Calculated properties

PBEsol on HSE06 geometries predicts that the gallium-tin pair ($\mathrm{Ga_{Si}}$–$\mathrm{Sn_{Si}}$) in diamond cubic silicon (charge 0, spin 1/2, about C3v symmetry, nucleus: Si with 4 Si at 2.35 to 2.36 Å, 3.87 Å from the atom with the most spin, mean of 3 alike) (remark: probably depends on the cell's size) has a net unpaired spin inside the atomic Voronoi polyhedron of 0.022 electrons.